When In on Hf's site next to Ta on Hf's site in monoclinic HfO2 in P21/c (charge -1, spin 1/2, about C1 symmetry, nucleus: Hf with 7 O at 2.05 to 2.25 Å, 3.43 Å from the atom with the most spin) is calculated with DFT-HSE06, the site spin magnetisation (Voronoi-cell integration) is 0.007 electrons and the d-orbital spin population in the atom's PAW sphere is 0.007 electrons.